First-principles data

r²SCAN+rVV10 predicts that the reaction Si-Si + H2O → Si-OH + H-Si of one molecule with one Si-Si bond in hydrogenated amorphous silicon carbide (SiC:H) with 42% H (modelled as Si40C44H60) (at one 2.31 Å bond picked as typical, with the attacked Si bonded to 1 H, 2 C and 1 Si, and the leaving Si to 2 C and 2 Si at angles of 103°, 113° and 114° to the bond) (remark: this method missed its lab check on reaction energies; the glass is a bond-switching model) has a Gibbs free energy of reaction at 25 °C with each gas at 1 bar of 0.80 eV, a Gibbs free energy of reaction at 400 °C with each gas at 1 bar of 1.41 eV and a Gibbs free energy of reaction at 900 °C with each gas at 1 bar of 2.18 eV.
r²SCAN+rVV10 gives the reaction Si-CH3 + H2S → Si-SH + CH4 of one molecule with one Si-CH3 bond in organosilicate glass (SiCOH) with two methyl groups to three Si (modelled as Si27C18O45H54) (at one 1.84 Å bond picked for a low transition state, with the attacked Si bonded to 3 O and 1 C, and the leaving C to 3 H and 1 Si at angles of 109°, 112° and 112° to the bond) (remark: this method missed its lab check on reaction energies; the glass is a bond-switching model) a reaction free energy ΔG (T = 25 °C, p = 1 bar for each gas, byproduct desorbed into the gas) of -0.61 eV, a reaction free energy ΔG (T = 400 °C, p = 1 bar for each gas, byproduct desorbed into the gas) of -0.56 eV and a reaction free energy ΔG (T = 900 °C, p = 1 bar for each gas, byproduct desorbed into the gas) of -0.47 eV.